compound & space group & method & result \\
\hline
Ca2Bi3 & C2/m & WC & calculated band gap 0.0 eV \\
Hf$_2$Ti$_2$CN & Pm, no. 6 & LDA & volume 14 Å³/atom \\